Simulation summary

* gas-phase reaction MoCp2 + Si(OOH)(OSiH3)3 → MoH(OOSi(OSiH3)3)Cp2, second reactant: a molecular model of a hydroperoxide; surface modeled: silica: transition-state theory with Eckart tunneling on r2SCAN-D4//ωB97X-D3(BJ) (remark: not checked against measurements; needs a change of spin, so may be far slower; another path, which needs no crossing of spins, may set the rate) decadic logarithm of the infinite-pressure rate coefficient in cm³ s⁻¹ molecule⁻¹ for the singlet route at 100 °C -17.3, decadic logarithm of the infinite-pressure rate coefficient in cm³ s⁻¹ molecule⁻¹ for the singlet route at 200 °C -17.4, decadic logarithm of the infinite-pressure rate coefficient in cm³ s⁻¹ molecule⁻¹ for the singlet route at 300 °C -17.4, decadic logarithm of the infinite-pressure rate coefficient in cm³ s⁻¹ molecule⁻¹ for the singlet route at 400 °C -17.4
* gas-phase protolysis MoHCp(CO)3 + HCOOH → MoH(HCOO)(CO)3 + CpH: transition-state theory with Eckart tunneling on PW6B95-D3(BJ)//ωB97X-D3(BJ) (remark: the same calculation in ωB97M-V missed its lab check on rates) log₁₀ of the second-order rate constant (cm³ molecule⁻¹ s⁻¹) in the infinite-pressure limit at 100 °C -39.0, log₁₀ of the second-order rate constant (cm³ molecule⁻¹ s⁻¹) in the infinite-pressure limit at 200 °C -34.0, log₁₀ of the second-order rate constant (cm³ molecule⁻¹ s⁻¹) in the infinite-pressure limit at 300 °C -30.6, log₁₀ of the second-order rate constant (cm³ molecule⁻¹ s⁻¹) in the infinite-pressure limit at 400 °C -28.2
* gas-phase abstraction Sc(Me-amd)Cp2 + CH3 → Sc(CH3NC(CH2)NCH3)Cp2 + CH4, Me-amd: N,N'-dimethylacetamidinate: transition-state theory with Eckart tunneling on r2SCAN-D4//ωB97X-D3(BJ) (remark: not checked against measurements) log₁₀ of the second-order rate constant (cm³ molecule⁻¹ s⁻¹) in the infinite-pressure limit at 100 °C -17.2, log₁₀ of the second-order rate constant (cm³ molecule⁻¹ s⁻¹) in the infinite-pressure limit at 200 °C -16.7, log₁₀ of the second-order rate constant (cm³ molecule⁻¹ s⁻¹) in the infinite-pressure limit at 300 °C -16.2, log₁₀ of the second-order rate constant (cm³ molecule⁻¹ s⁻¹) in the infinite-pressure limit at 400 °C -15.9
* the gas-phase oxidative addition Pt(CH3)2(CO) + CH3OH → PtH(CH3O)(CH3)2(CO): transition-state theory with Eckart tunneling on ωB97M-V//ωB97X-D3(BJ) (remark: this method missed its lab check on rates; may be far slower at low pressure) log₁₀ of the second-order rate constant (cm³ molecule⁻¹ s⁻¹) in the infinite-pressure limit at 100 °C -29.8, log₁₀ of the second-order rate constant (cm³ molecule⁻¹ s⁻¹) in the infinite-pressure limit at 200 °C -26.6, log₁₀ of the second-order rate constant (cm³ molecule⁻¹ s⁻¹) in the infinite-pressure limit at 300 °C -24.4, log₁₀ of the second-order rate constant (cm³ molecule⁻¹ s⁻¹) in the infinite-pressure limit at 400 °C -22.9
* oxidative addition reaction PtCl₂(CO)₂ + H₂S → PtH(SH)Cl₂(CO)₂ in the gas phase: transition-state theory with Eckart tunneling on r2SCAN-D4//ωB97X-D3(BJ) (remark: the same calculation in ωB97M-V missed its lab check on rates; may be far slower at low pressure) log₁₀ of the second-order rate constant (cm³ molecule⁻¹ s⁻¹) in the infinite-pressure limit at 100 °C -33.4, log₁₀ of the second-order rate constant (cm³ molecule⁻¹ s⁻¹) in the infinite-pressure limit at 200 °C -29.2, log₁₀ of the second-order rate constant (cm³ molecule⁻¹ s⁻¹) in the infinite-pressure limit at 300 °C -26.4, log₁₀ of the second-order rate constant (cm³ molecule⁻¹ s⁻¹) in the infinite-pressure limit at 400 °C -24.4
* gas-phase protonolysis Al(CH₃CH(CH₃)O)(CH₃)₂ + CH₃CH₂OH → Al(CH₃CH₂O)(CH₃)₂ + CH₃CH(CH₃)OH: transition-state theory with Eckart tunneling on r2SCAN-D4//ωB97X-D3(BJ) (remark: the same calculation in ωB97M-V missed its lab check on rates; overstated, as the saddle lies below the reactants) log₁₀ of the second-order rate constant (cm³ molecule⁻¹ s⁻¹) in the infinite-pressure limit at 100 °C -9.7, log₁₀ of the second-order rate constant (cm³ molecule⁻¹ s⁻¹) in the infinite-pressure limit at 200 °C -9.6, log₁₀ of the second-order rate constant (cm³ molecule⁻¹ s⁻¹) in the infinite-pressure limit at 300 °C -9.7, log₁₀ of the second-order rate constant (cm³ molecule⁻¹ s⁻¹) in the infinite-pressure limit at 400 °C -10.3
* gas-phase ligand exchange Rh(acac)(cod) + SiH(CH3)3 → RhH(cod) + Si(CH3)3(OC(CH3)(CHC(CH3)(O))), acac: acetylacetonate, cod: 1,5-cyclooctadiene: transition-state theory with Eckart tunneling on r2SCAN-D4//ωB97X-D3(BJ) (remark: not checked against measurements) log₁₀ of the second-order rate constant (cm³ molecule⁻¹ s⁻¹) in the infinite-pressure limit at 100 °C -28.5, log₁₀ of the second-order rate constant (cm³ molecule⁻¹ s⁻¹) in the infinite-pressure limit at 200 °C -25.8, log₁₀ of the second-order rate constant (cm³ molecule⁻¹ s⁻¹) in the infinite-pressure limit at 300 °C -24.0, log₁₀ of the second-order rate constant (cm³ molecule⁻¹ s⁻¹) in the infinite-pressure limit at 400 °C -22.8
* gas-phase ligand-exchange reaction Nb(CH₃O)₅ + SiH₃N(CH₃)₂ → Nb(N(CH₃)₂)(CH₃O)₄ + SiH₃OCH₃: transition-state theory with Eckart tunneling on PBE0-D3(BJ)//ωB97X-D3(BJ) (remark: not checked against measurements; overstated, as the saddle lies below the reactants) log₁₀ of the second-order rate constant (cm³ molecule⁻¹ s⁻¹) in the infinite-pressure limit at 100 °C -16.9, log₁₀ of the second-order rate constant (cm³ molecule⁻¹ s⁻¹) in the infinite-pressure limit at 200 °C -16.9, log₁₀ of the second-order rate constant (cm³ molecule⁻¹ s⁻¹) in the infinite-pressure limit at 300 °C -16.8, log₁₀ of the second-order rate constant (cm³ molecule⁻¹ s⁻¹) in the infinite-pressure limit at 400 °C -16.7
* the gas-phase ligand exchange HfI4 + SiH(CH3)3 → HfHI3 + SiI(CH3)3: transition-state theory with Eckart tunneling on PW6B95-D3(BJ)//ωB97X-D3(BJ) (remark: not checked against measurements) log₁₀ of the second-order rate constant (cm³ molecule⁻¹ s⁻¹) in the infinite-pressure limit at 100 °C -26.7, log₁₀ of the second-order rate constant (cm³ molecule⁻¹ s⁻¹) in the infinite-pressure limit at 200 °C -24.2, log₁₀ of the second-order rate constant (cm³ molecule⁻¹ s⁻¹) in the infinite-pressure limit at 300 °C -22.6, log₁₀ of the second-order rate constant (cm³ molecule⁻¹ s⁻¹) in the infinite-pressure limit at 400 °C -21.4
* gas-phase reaction CoCp2 + SiCl(OSiH3)3 → CoCpCl + Si(OSiH3)3(cyclo[CHCHCHCHCH]), second reactant: a molecular model of a chloride; surface modeled: silica: transition-state theory with Eckart tunneling on PW6B95-D3(BJ)//ωB97X-D3(BJ) (remark: not checked against measurements; needs a change of spin, so may be far slower; another path, which needs no crossing of spins, may set the rate) log10 of the high-pressure-limit rate constant (cm³ molecule⁻¹ s⁻¹) at 100 °C on the quartet surface -34.3, log10 of the high-pressure-limit rate constant (cm³ molecule⁻¹ s⁻¹) at 200 °C on the quartet surface -30.4, log10 of the high-pressure-limit rate constant (cm³ molecule⁻¹ s⁻¹) at 300 °C on the quartet surface -27.9, log10 of the high-pressure-limit rate constant (cm³ molecule⁻¹ s⁻¹) at 400 °C on the quartet surface -26.0
* gas-phase abstraction Ir(CH3NC(CH3)NCH3)(CO)₂ + H → Ir(CH₃NC(CH₂)NCH₃)(CO)₂ + H₂, Me-amd: N,N'-dimethylacetamidinate: transition-state theory with Eckart tunneling on PBE0-D3(BJ)//ωB97X-D3(BJ) (remark: not checked against measurements; the pair may be trapped as a complex) log₁₀ of the second-order rate constant (cm³ molecule⁻¹ s⁻¹) in the infinite-pressure limit at 100 °C -13.6, log₁₀ of the second-order rate constant (cm³ molecule⁻¹ s⁻¹) in the infinite-pressure limit at 200 °C -13.1, log₁₀ of the second-order rate constant (cm³ molecule⁻¹ s⁻¹) in the infinite-pressure limit at 300 °C -12.7, log₁₀ of the second-order rate constant (cm³ molecule⁻¹ s⁻¹) in the infinite-pressure limit at 400 °C -12.4
* gas-phase oxidative addition Ir(hfac)(CO)2 + N2H4 → Ir(hfac)(NH2)2(CO)2, hfac: hexafluoroacetylacetonate: transition-state theory with Eckart tunneling on ωB97M-V//ωB97X-D3(BJ) (remark: this method missed its lab check on rates; spin-contaminated; may be far slower at low pressure) log₁₀ of the second-order rate constant (cm³ molecule⁻¹ s⁻¹) in the infinite-pressure limit at 100 °C -40.1, log₁₀ of the second-order rate constant (cm³ molecule⁻¹ s⁻¹) in the infinite-pressure limit at 200 °C -34.7, log₁₀ of the second-order rate constant (cm³ molecule⁻¹ s⁻¹) in the infinite-pressure limit at 300 °C -31.1, log₁₀ of the second-order rate constant (cm³ molecule⁻¹ s⁻¹) in the infinite-pressure limit at 400 °C -28.6
* gas-phase ligand-exchange reaction RuCl₄ + SiH₂I₂ → RuCl₃I + SiH₂ClI: transition-state theory with Eckart tunneling on PBE0-D3(BJ)//ωB97X-D3(BJ) (remark: not checked against measurements; a ground state's spin is unsure; part of the path wasn't followed, so the barrier may be higher) log₁₀ of the second-order rate constant (cm³ molecule⁻¹ s⁻¹) in the infinite-pressure limit at 100 °C -22.5, log₁₀ of the second-order rate constant (cm³ molecule⁻¹ s⁻¹) in the infinite-pressure limit at 200 °C -20.9, log₁₀ of the second-order rate constant (cm³ molecule⁻¹ s⁻¹) in the infinite-pressure limit at 300 °C -19.8, log₁₀ of the second-order rate constant (cm³ molecule⁻¹ s⁻¹) in the infinite-pressure limit at 400 °C -19.0
* the gas-phase silylation SiH2I2 + SiHCl3 → SiH2ISiCl3 + HI: transition-state theory with Eckart tunneling on CCSD(T)//ωB97X-D3(BJ) (remark: not checked against measurements; its basis overbinds saddles with such heavy atoms, so the barrier is probably too low) log₁₀ of the second-order rate constant (cm³ molecule⁻¹ s⁻¹) in the infinite-pressure limit at 100 °C -48.3, log₁₀ of the second-order rate constant (cm³ molecule⁻¹ s⁻¹) in the infinite-pressure limit at 200 °C -41.2, log₁₀ of the second-order rate constant (cm³ molecule⁻¹ s⁻¹) in the infinite-pressure limit at 300 °C -36.6, log₁₀ of the second-order rate constant (cm³ molecule⁻¹ s⁻¹) in the infinite-pressure limit at 400 °C -33.3
* protolytic elimination of HF from WH₂(O)F₂ + H₂ to form WH₃(O)F in the gas phase: transition-state theory with Eckart tunneling on PW6B95-D3(BJ)//ωB97X-D3(BJ) (ωB97X-V for some structures) (remark: the same calculation in ωB97M-V missed its lab check on rates) log₁₀ of the second-order rate constant (cm³ molecule⁻¹ s⁻¹) in the infinite-pressure limit at 100 °C -28.0, log₁₀ of the second-order rate constant (cm³ molecule⁻¹ s⁻¹) in the infinite-pressure limit at 200 °C -24.6, log₁₀ of the second-order rate constant (cm³ molecule⁻¹ s⁻¹) in the infinite-pressure limit at 300 °C -22.5, log₁₀ of the second-order rate constant (cm³ molecule⁻¹ s⁻¹) in the infinite-pressure limit at 400 °C -20.9
* gas-phase protolysis Mo(N(CH3)2)4 + (CH3)2NNH2 → Mo(CH3N(CH3)NH)(N(CH3)2)3 + HN(CH3)2: transition-state theory with Eckart tunneling on PBE0-D3(BJ)//ωB97X-D3(BJ) (remark: the same calculation in ωB97M-V missed its lab check on rates; part of the path wasn't followed, so the barrier may be higher) log₁₀ of the second-order rate constant (cm³ molecule⁻¹ s⁻¹) in the infinite-pressure limit at 100 °C -24.6, log₁₀ of the second-order rate constant (cm³ molecule⁻¹ s⁻¹) in the infinite-pressure limit at 200 °C -22.8, log₁₀ of the second-order rate constant (cm³ molecule⁻¹ s⁻¹) in the infinite-pressure limit at 300 °C -21.6, log₁₀ of the second-order rate constant (cm³ molecule⁻¹ s⁻¹) in the infinite-pressure limit at 400 °C -20.7
* vapor-phase protonolysis (η⁵-C5H5)Ta(CO)4 + CH₃OH → Ta(CH₃O)(CO)₄ + CpH: transition-state theory with Eckart tunneling on r2SCAN-D4//ωB97X-D3(BJ) (remark: the same calculation in ωB97M-V missed its lab check on rates) log₁₀ of the second-order rate constant (cm³ molecule⁻¹ s⁻¹) in the infinite-pressure limit at 100 °C -26.9, log₁₀ of the second-order rate constant (cm³ molecule⁻¹ s⁻¹) in the infinite-pressure limit at 200 °C -24.3, log₁₀ of the second-order rate constant (cm³ molecule⁻¹ s⁻¹) in the infinite-pressure limit at 300 °C -22.6, log₁₀ of the second-order rate constant (cm³ molecule⁻¹ s⁻¹) in the infinite-pressure limit at 400 °C -21.4
* protolytic elimination of HF from TaH₂F₃ + H₂ to form TaH₃F₂ in the gas phase: transition-state theory with Eckart tunneling on PW6B95-D3(BJ)//ωB97X-D3(BJ) (remark: the same calculation in ωB97M-V missed its lab check on rates) log₁₀ of the second-order rate constant (cm³ molecule⁻¹ s⁻¹) in the infinite-pressure limit at 100 °C -32.2, log₁₀ of the second-order rate constant (cm³ molecule⁻¹ s⁻¹) in the infinite-pressure limit at 200 °C -27.9, log₁₀ of the second-order rate constant (cm³ molecule⁻¹ s⁻¹) in the infinite-pressure limit at 300 °C -25.1, log₁₀ of the second-order rate constant (cm³ molecule⁻¹ s⁻¹) in the infinite-pressure limit at 400 °C -23.1
* protolytic elimination of H₂ from GeH₄ + H₂O₂ to form GeH₃OOH in the gas phase: transition-state theory with Eckart tunneling on r2SCAN-D4//ωB97X-D3(BJ) (remark: the same calculation in ωB97M-V missed its lab check on rates) log₁₀ of the second-order rate constant (cm³ molecule⁻¹ s⁻¹) in the infinite-pressure limit at 100 °C -33.7, log₁₀ of the second-order rate constant (cm³ molecule⁻¹ s⁻¹) in the infinite-pressure limit at 200 °C -29.3, log₁₀ of the second-order rate constant (cm³ molecule⁻¹ s⁻¹) in the infinite-pressure limit at 300 °C -26.3, log₁₀ of the second-order rate constant (cm³ molecule⁻¹ s⁻¹) in the infinite-pressure limit at 400 °C -24.2
* addition WOF₄(g) + HF(g) → W(OH)F₅(g): transition-state theory with Eckart tunneling on PBE0-D3(BJ)//ωB97X-D3(BJ) (ωB97X-V for some structures) (remark: not checked against measurements; may be far slower at low pressure) log₁₀ of the second-order rate constant (cm³ molecule⁻¹ s⁻¹) in the infinite-pressure limit at 100 °C -21.1, log₁₀ of the second-order rate constant (cm³ molecule⁻¹ s⁻¹) in the infinite-pressure limit at 200 °C -19.4, log₁₀ of the second-order rate constant (cm³ molecule⁻¹ s⁻¹) in the infinite-pressure limit at 300 °C -18.3, log₁₀ of the second-order rate constant (cm³ molecule⁻¹ s⁻¹) in the infinite-pressure limit at 400 °C -17.5
* the gas-phase ligand exchange MoCl4 + GeH4 → MoHCl3 + GeH3Cl: transition-state theory with Eckart tunneling on r2SCAN-D4//ωB97X-D3(BJ) (remark: not checked against measurements) log₁₀ of the second-order rate constant (cm³ molecule⁻¹ s⁻¹) in the infinite-pressure limit at 100 °C -27.8, log₁₀ of the second-order rate constant (cm³ molecule⁻¹ s⁻¹) in the infinite-pressure limit at 200 °C -24.7, log₁₀ of the second-order rate constant (cm³ molecule⁻¹ s⁻¹) in the infinite-pressure limit at 300 °C -22.5, log₁₀ of the second-order rate constant (cm³ molecule⁻¹ s⁻¹) in the infinite-pressure limit at 400 °C -21.0
* RhCl₃ + (CH₃)₂NNH₂ → Rh(CH₃N(CH₃)NH)Cl₂ + HCl (protonolysis, gas phase): transition-state theory with Eckart tunneling on PBE0-D3(BJ)//ωB97X-D3(BJ) (remark: the same calculation in ωB97M-V missed its lab check on rates; in ωB97M-V at 300 °C it's limited by collisions, so only an upper bound; a ground state's spin is unsure; overstated, as the saddle lies below the reactants) log₁₀ of the second-order rate constant (cm³ molecule⁻¹ s⁻¹) in the infinite-pressure limit at 100 °C -9.5, log₁₀ of the second-order rate constant (cm³ molecule⁻¹ s⁻¹) in the infinite-pressure limit at 200 °C -9.4, log₁₀ of the second-order rate constant (cm³ molecule⁻¹ s⁻¹) in the infinite-pressure limit at 300 °C -9.4, log₁₀ of the second-order rate constant (cm³ molecule⁻¹ s⁻¹) in the infinite-pressure limit at 400 °C -9.4
* the gas-phase ligand exchange TiBr4 + In(CH3)3 → Ti(CH3)Br3 + In(CH3)2Br: transition-state theory with Eckart tunneling on PW6B95-D3(BJ)//ωB97X-D3(BJ) (remark: not checked against measurements; part of the path wasn't followed, so the barrier may be higher) log₁₀ of the second-order rate constant (cm³ molecule⁻¹ s⁻¹) in the infinite-pressure limit at 100 °C -15.8, log₁₀ of the second-order rate constant (cm³ molecule⁻¹ s⁻¹) in the infinite-pressure limit at 200 °C -15.7, log₁₀ of the second-order rate constant (cm³ molecule⁻¹ s⁻¹) in the infinite-pressure limit at 300 °C -15.6, log₁₀ of the second-order rate constant (cm³ molecule⁻¹ s⁻¹) in the infinite-pressure limit at 400 °C -15.5
* the gas-phase ligand exchange Ta((CH3)3CN)(N(CH3)2)3 + SiH2Cl2 → TaH((CH3)3CN)(N(CH3)2)2 + SiHCl2N(CH3)2: transition-state theory with Eckart tunneling on r2SCAN-D4//ωB97X-D3(BJ) (remark: not checked against measurements) log₁₀ of the second-order rate constant (cm³ molecule⁻¹ s⁻¹) in the infinite-pressure limit at 100 °C -20.1, log₁₀ of the second-order rate constant (cm³ molecule⁻¹ s⁻¹) in the infinite-pressure limit at 200 °C -19.2, log₁₀ of the second-order rate constant (cm³ molecule⁻¹ s⁻¹) in the infinite-pressure limit at 300 °C -18.6, log₁₀ of the second-order rate constant (cm³ molecule⁻¹ s⁻¹) in the infinite-pressure limit at 400 °C -18.2